Simulation summary

Crystal  Space group  Case  Functional  Remark  Result  measured
ordered LiTa0.5Nb0.5O3  R3  +2.4% [11-20] uniaxial strain  RPBE  -  hole mass (harmonic mean over directions) 2.034 m_e  -
HfPtSe4  P2/m  -  r2SCAN+D3(BJ)  -  hole mass (harmonic mean over directions) 0.380 m_e  -
SrO2  I4/mmm  -  GLLB-SC  doubtful  hole mass (harmonic mean over directions) 3.345 m_e  -
CdHgZnTe3  Imm2  -3% (001) biaxial strain  r2SCAN  -  hole mass (harmonic mean over directions) 0.132 m_e; energy relative to the unstrained cell 9.583 meV/atom; mean in-plane stress, positive in tension -1.552 GPa  -
ordered InGa0.5Al0.5O3  R3  -  LDA  doubtful  hole mass (harmonic mean over directions) 1.868 m_e  -
Pb3ZrTi2O9  P4mm  ε_biax = +3% in the (001) plane, all other strains zero  PBEsol  -  hole mass (harmonic mean over directions) 0.585 m_e; energy relative to the unstrained cell 21.41 meV/atom; mean in-plane stress, positive in tension 8.476 GPa  -
HfGe2Si3N8  Cm  +1.6% [001] uniaxial strain  PBEsol  doubtful  hole mass (harmonic mean over directions) 0.647 m_e  -
Rb2Sn2O3  R-3m  -  PBE  -  hole mass (harmonic mean over directions) 0.251 m_e  -
Cs2LiAlH6  Fm-3m  -  revPBE  -  hole mass (harmonic mean over directions) 0.876 m_e  -
PbMg5S2Se4  Cm  -  PBEsol  -  hole mass (harmonic mean over directions) 0.756 m_e  -
K5AuAs2  P63/mmc  -  PBEsol  doubtful  hole mass (harmonic mean over directions) 2.405 m_e  -
ordered Sn0.75Ge0.75Si1.5N4  P1  -0.75% (010) biaxial strain  r2SCAN  doubtful  hole mass (harmonic mean over directions) 1.659 m_e  -
PbGeSi14  P-42m  -  rSCAN  doubtful: the gap is so narrow that the bands may be inverted  hole mass (harmonic mean over directions) 0.191 m_e  -
t-ZrO2  -  -  PBEsol  doubtful  hole mass (harmonic mean over directions) 1.579 m_e  -
ScSbSeTe2  P21/m  -4.5% (001) biaxial strain  PBEsol  -  hole mass (harmonic mean over directions) 0.533 m_e  -
Sn3S4Se2  -  two-dimensional crystal, uniaxial strain εyy = +1.5%, y in-plane and ⊥ shortest lattice vector  GLLB-SC  -  hole mass (harmonic mean over directions) 0.429 m_e  -
α-Si3N4  P31c  -1% [11-20] uniaxial strain  PBEsol  doubtful  hole mass (harmonic mean over directions) 1.384 m_e  -
TiO2  Fd-3m  P = 3 GPa  GFN1-xTB (tight binding)  doubtful  hole mass (harmonic mean over directions) 2.177 m_e  TiO2 (anatase, I41/amd) at ambient pressure: hole mass = 0.8 m_e (298 K)
Y3Au3Sb4  I-43d  ε_biax = +2.4% in the (001) plane, all other strains zero  r2SCAN  -  hole mass (harmonic mean over directions) 0.816 m_e; energy relative to the unstrained cell 16.21 meV/atom; mean in-plane stress, positive in tension 4.222 GPa  -
ScAl3O6  Pm  -  PBEsol  doubtful  hole mass (harmonic mean over directions) 2.440 m_e  -
AlB3N4  Pmm2  P = 4.5 GPa  vdW-DF2  doubtful  hole mass (harmonic mean over directions) 1.201 m_e  -
Zn2Cd4SeTe5  Pmm2  ε_biax = +2.4% in the (010) plane, all other strains zero  PBEsol  -  hole mass (harmonic mean over directions) 0.121 m_e; energy relative to the unstrained cell 10.35 meV/atom; mean in-plane stress, positive in tension 2.286 GPa  -
Ba3ZrTi2O9  P4/mmm  -  LDA  doubtful  hole mass (harmonic mean over directions) 1.181 m_e  -
Pb2SnTiO6  Pmm2  -  r2SCAN  -  hole mass (harmonic mean over directions) 0.637 m_e  -
27R-SiC  R3m  +2% biaxial strain in the (0001) plane  LAK  -  hole mass (harmonic mean over directions) 0.507 m_e  unstrained SiC (6H, P63mc): hole mass = 1 m_e (single overall value)
ordered Sn0.25Si0.75C  P-43m  -0.8% [111] uniaxial strain  GFN1-xTB (tight binding)  doubtful  hole mass (harmonic mean over directions) 1.060 m_e  -
Cs2HfCl3I3  R3m  -  PBEsol  -  hole mass (harmonic mean over directions) 0.681 m_e  -
Hf2ZrSnO8  Pmm2  -  r2SCAN  doubtful  hole mass (harmonic mean over directions) 1.790 m_e  -
C  Fd-3m  -0.5% (001) biaxial strain  PBE+D4  -  hole mass (harmonic mean over directions) 0.340 m_e; energy relative to the unstrained cell 1.058 meV/atom; mean in-plane stress, positive in tension -5.944 GPa  C (diamond, Fd-3m): hole mass = 1.1 m_e (single crystal, effective mass from Hall data, natural p-type, Hall measurements)
GaSBr  Pmmn  -  rVV10  -  hole mass (harmonic mean over directions) 0.716 m_e  -
GdScO3  Pnma  +1.6% uniaxial strain along [010], other dimensions held  PBEsol  -  hole mass (harmonic mean over directions) 1.039 m_e; largest spin moment on one atom 6.783 μB; energy relative to the unstrained cell 1.949 meV/atom; uniaxial stress, positive in tension 3.573 GPa  -
ordered HfPtSe1.5S2.5  -  two-dimensional crystal  PBEsol  -  hole mass (harmonic mean over directions) 0.273 m_e  -